Calculated properties

r²SCAN run on tetragonal intermetallic ScTi4Rh5 [P4/mmm, no. 123] finished: permittivity at 633 nm (ε1) = 2.4, permittivity at 633 nm (ε2) = 15
r²SCAN run on La2PtZn7 [P-4m2] finished: permittivity at 633 nm (ε1) = -9.4, permittivity at 633 nm (ε2) = 14
r²SCAN run on hexagonal calcium zinc silicide (Ca2Zn6Si3) [P-62m, no. 189] finished: permittivity at 633 nm (ε1) = 20, permittivity at 633 nm (ε2) = 17
r²SCAN run on hexagonal iron germanide (Fe2Ge) [P-62m, no. 189] finished: permittivity at 633 nm (ε1) = -6.7, permittivity at 633 nm (ε2) = 24